Computed values

Q: What does PBEsol on HSE06 geometries give for the model's 6 Al atoms bonded to three O and one N in the amorphous Al2O3 in a stack of Al₀.₂₅Ga₀.₇₅N(0001) with an overlayer of Al₂O₃ (remark: atoms' shifts narrowly missed their lab check; one small model of the interface; the glass has partly ordered; the frozen core made Al's shifts 12% off in test molecules; includes this model's interface dipole)?
A: The mean initial-state Al 2p binding-energy shift (relative to the mean line inside the Al0.25Ga0.75N) is 0.44 eV, the lowest initial-state Al 2p binding-energy shift (relative to the mean line inside the Al0.25Ga0.75N) is 0.31 eV and the highest initial-state Al 2p binding-energy shift (relative to the mean line inside the Al0.25Ga0.75N) is 0.53 eV.